Computed values

An ordered monolayer of the alcohol C4H10O (R-OH → RO* + H*, R = butyl, H* on a surface anion) on bare AlN(10-10) (4.32 molecules per nm², 2 per cell) was studied in BEEF-vdW on rev-vdW-DF2 geometries (remark: this kind of calculation missed its lab check; such changes were mostly too negative), where its vacuum level shift ΔE_vac on coating, excluding band bending equals -0.05 eV.
Within r2SCAN meta-GGA, an In atom (bonded to 5 O; 3.84 Å from the defect) at two interstitial H from a split H2 (charge 0; as one H on metal and a hydroxyl; the metals nearest to either H are Zn at 1.6 Å, Zn at 2.4 Å, Zn at 2.4 Å, Zn at 2.5 Å and In at 2.6 Å) in amorphous In-Zn-O with In:Zn = 1:2 (remark: such values missed their lab check, which had only other elements; a learned potential made the glass) is found to have a ¹¹⁵In C_Q of 228 MHz and an EFG asymmetry parameter η of 0.50.